Computed values

Task: estimate the r2SCAN meta-GGA result for PtSnSrZn2 (#44).
Answer: perceptual lightness L* 86, a* -1, b* coordinate in CIELAB colour space 8 and CIELAB chroma C* 8

Task: estimate the r2SCAN meta-GGA result for O8Pd3Sr2 (#12).
Answer: rate of change of the band gap with pressure 7.2 meV/GPa, computed hydrostatic deformation potential of the gap (dE_g/dlnV) -0.86 eV, computed change in the smallest direct energy gap per unit volumetric strain -0.97 eV and bulk modulus 120 GPa

Q: What does r2SCAN meta-GGA give for InMgS4V (#74)?
A: The net magnetization is 0.00 μB/atom.

Q: What does r2SCAN meta-GGA give for HfPdZn4 (#191)?
A: The plasma energy is 4.76 eV, the v_F,rms is 7.12 ×10⁵ m/s, the electrical resistivity times electron MFP is 16.3 ×10⁻¹⁶ Ω m², the smallest intraband plasma frequency is 4.47 eV, the plasma frequency along the direction where it is highest is 5.29 eV and the ρλ product along the best axis is 13.3 ×10⁻¹⁶ Ω m².